According to r2SCAN meta-GGA, Ba2TcH7 (Cm) (+2.25% shear strain between [001] and [010]) has a strain energy of 0.206 meV/atom and a shear stress τ of 0.204 GPa.
According to r2SCAN meta-GGA, Ga₂InP₃ (No. 119) (under biaxial strain of -2.4% in the (001) plane) has a strain energy of 10.86 meV/atom and a mean in-plane stress σ_∥ (positive = tensile) of -3.348 GPa.
According to PET-MAD-S 1.6 (machine-learned potential), delafossite silver aluminium oxide (No. 166) (under biaxial strain of +1.5% in the (101̄0) plane) has a strain energy of 6.123 meV/atom and a mean in-plane stress σ_∥ (positive = tensile) of 5.725 GPa.
According to SCAN+rVV10, HfSeTe (No. 156) (under biaxial strain of +2% in the (0001) plane) has a strain energy of 6.096 meV/atom and a mean in-plane stress σ_∥ (positive = tensile) of 1.941 GPa.
At the r²SCAN+D3(BJ) level, RhLiS₂ (No. 164) (+1.5% shear, axes [0001] and [11̄00]) shows a strain energy of 0.409 meV/atom and a shear stress τ of 0.568 GPa.
At the r²SCAN+SOC level, KAlSeTe (I212121) (+1.2% uniaxial strain along [010]) shows a strain energy of 0.579 meV/atom and a uniaxial stress σ (positive in tension) of 0.472 GPa.
At the PET-MAD-S 1.6 (machine-learned potential) level, Zr3GeO8 (I-42m) (+2% biaxial strain in the (110) plane, other dimensions held) shows a strain energy of 12.71 meV/atom and a mean in-plane stress σ_∥ (positive = tensile) of 8.641 GPa.
At the MACE-MPA-0 (machine-learned potential) level, CrNbN (No. 129) (under uniaxial strain of +2% in the [001] direction, other dimensions fixed) shows a strain energy of 4.060 meV/atom and a uniaxial stress σ (positive in tension) of 6.173 GPa.
At the WC level, half-Heusler SnPtZr (+3% uniaxial deformation along [001]) shows a strain energy of 8.388 meV/atom and a uniaxial stress σ (positive in tension) of 4.308 GPa.
At the r2SCAN meta-GGA level, Hg2Zn3SSe4 (R3m) (+2.4% biaxial strain in the (11-20) plane) shows a strain energy of 9.122 meV/atom and a mean in-plane stress σ_∥ (positive = tensile) of 2.454 GPa.
According to vdW-DF3-opt2, rhombohedral barium metatitanate (+0.5% uniaxial deformation along [112̄0]) has a strain energy of 0.139 meV/atom and a uniaxial stress σ (positive in tension) of 0.745 GPa.
According to r2SCAN meta-GGA, LaYTl2S4 (P2/m) (+1.6% biaxial strain in the (001) plane) has a strain energy of 3.839 meV/atom and a mean in-plane stress σ_∥ (positive = tensile) of 1.360 GPa.
At the PET-OMat-S (machine-learned potential) level, ordered Sc₀.₇₅Al₀.₂₅N (No. 65) (under biaxial strain of -0.5% in the (001) plane) shows a strain energy of 0.794 meV/atom and a mean in-plane stress σ_∥ (positive = tensile) of -2.342 GPa.
According to r²SCAN+D3(BJ), Al₃In₂P₄Sb (No. 160) (+2% equibiaxial strain in (112̄0), other strain components zero) has a strain energy of 10.31 meV/atom and a mean in-plane stress σ_∥ (positive = tensile) of 3.315 GPa.
According to LAK, MgTe (magnesium telluride) (No. 225) (+4.5% equibiaxial strain in (111), other strain components zero) has a strain energy of 36.95 meV/atom and a mean in-plane stress σ_∥ (positive = tensile) of 4.363 GPa.
At the MS1 level, tetragonal potassium azide (-3% uniaxial deformation along [100]) shows a strain energy of 2.307 meV/atom and a uniaxial stress σ (positive in tension) of -1.181 GPa.
According to r2SCAN meta-GGA, In₆Ir (No. 123) (-3% equibiaxial strain in (001), other strain components zero) (remark: doubtful: two programs disagree under PBEsol) has a strain energy of 20.06 meV/atom.
At the LAK level, GaSb (gallium(III) antimonide) (under biaxial strain of +0.8% in the (111) plane) shows a strain energy of 1.578 meV/atom and a mean in-plane stress σ_∥ (positive = tensile) of 0.885 GPa.
According to BEEF-vdW, H3SBr (R3m) (+1.5% uniaxial strain along [1-100]) (remark: doubtful: it relaxed to a cell whose proportions differ from the given one's by over 8%) has a strain energy of 0.187 meV/atom and a uniaxial stress σ (positive in tension) of 0.168 GPa.
According to r²SCAN+D3(BJ), ordered K₀.₄Li₀.₆I (No. 12) (+1.8% shear, axes [001] and [010]) has a strain energy of 0.289 meV/atom and a shear stress τ of 0.153 GPa.
According to r2SCAN meta-GGA, CdSr₂Sb₂ (No. 36) (+0.5% uniaxial deformation along [001]) has a strain energy of 0.070 meV/atom and a uniaxial stress σ (positive in tension) of 0.131 GPa.
According to DFT (PBEsol), Pb₃Mg₂S₅ (No. 166) (-2% uniaxial deformation along [11̄00]) has a strain energy of 1.980 meV/atom and a uniaxial stress σ (positive in tension) of -1.415 GPa.
According to HSE06 hybrid DFT, Au2In2Sb (P-3m1) (-4.5% uniaxial strain along [11-20]) (remark: doubtful: the k-mesh, or the interpolation on it, may be too coarse) has a strain energy of -2.434 meV/atom and a uniaxial stress σ (positive in tension) of 0.048 GPa.
At the GFN1-xTB (tight binding) level, Al5As2P3 (R3m) (-0.75% biaxial strain in the (0001) plane) shows a strain energy of 1.117 meV/atom and a mean in-plane stress σ_∥ (positive = tensile) of -1.127 GPa.
According to Stillinger-Weber (force field), 15R-zinc monosulfide (under uniaxial strain of -4.5% in the [11̄00] direction, other dimensions fixed) has a strain energy of 20.87 meV/atom and a uniaxial stress σ (positive in tension) of -9.334 GPa.
At the Tersoff (force field) level, wurtzite beryllium monoxide (+1.8% shear, axes [112̄0] and [0001]) shows a strain energy of 1.227 meV/atom and a shear stress τ of 2.963 GPa.
At the DFT-LDA level, C (Fd-3m) (-1.5% biaxial strain in the (110) plane) shows a strain energy of 10.36 meV/atom and a mean in-plane stress σ_∥ (positive = tensile) of -20.62 GPa.
According to Stillinger-Weber (force field), ZnSe (zinc monoselenide) (No. 160) (+2% equibiaxial strain in (0001), other strain components zero) has a strain energy of 8.493 meV/atom and a mean in-plane stress σ_∥ (positive = tensile) of 2.985 GPa.
According to r2SCAN meta-GGA, O3-sodium cobalt oxide (No. 166) (under biaxial strain of -1% in the (0001) plane) has a strain energy of 2.441 meV/atom and a mean in-plane stress σ_∥ (positive = tensile) of -4.200 GPa.
At the DFT (PBEsol) level, LaBaS₂F (No. 129) (under biaxial strain of -0.5% in the (100) plane) shows a strain energy of 0.374 meV/atom and a mean in-plane stress σ_∥ (positive = tensile) of -0.478 GPa.
According to r2SCAN meta-GGA, Nb₂O₅ (diniobium pentoxide) (No. 12) (+0.8% uniaxial deformation along [100]) has a strain energy of 0.119 meV/atom and a uniaxial stress σ (positive in tension) of 0.268 GPa.
At the DFT (PBEsol) level, NaHf2N3 (P-3m1) (-0.5% biaxial strain in the (0001) plane) shows a strain energy of 1.077 meV/atom and a mean in-plane stress σ_∥ (positive = tensile) of -2.449 GPa.